Crystal & Symmetry & System & Method & Remark & Magnetization M [μB/atom] \\
\hline
LaFe$_2$Zn$_2$C & P4/mmm, #123 & - & r2SCAN+rVV10 & doubtful: the run may have ended in a false, metastable or unconverged electronic or spin state & 0.68 \\
Fe4Ga5Si3 & C2 & - & PBEsol & - & 0.09 \\
Co$_3$NiAl$_4$ & P3m1, #156 & - & v2-sregTM & - & 0.56 \\
Nb$_3$Mn$_5$Co$_3$Zn & P3m1, #156 & - & r2SCAN & doubtful & 0.23 \\
NbVTi₂O₈ & C222, no. 21 & constrained to the NbWTi₂O₈ lattice & r2SCAN & - & 0.17 \\
MnTiSb$_2$ & P$\bar{3}$m1, #164 & using the MnHfSb$_2$ cell parameters & PBEsol & - & 0.94 \\
β-O & R-3m & +1% biaxial strain in the (0001) plane & TM & - & 1.00 \\
RhCo6Pt & P-6m2 & - & LDA & - & 1.38 \\